Calculations on an O vacancy near the interface of orthorhombic Hf0.5Zr0.5O2(100) on amorphous Al2O3 (2.1 Å into the orthorhombic Hf0.5Zr0.5O2 from interface 2, at a site bonded to 1 Hf + 2 Zr) with HISS (remark: one site in one model; shallow levels aren't counted) yield a thermodynamically stable charge state at E$_F$ = E$_{VBM}$ of orthorhombic Hf$_{0.5}$Zr$_{0.5}$O$_2$ of 2 e and a stable charge q for E$_F$ at the CBM of orthorhombic Hf$_{0.5}$Zr$_{0.5}$O$_2$ of -2 e.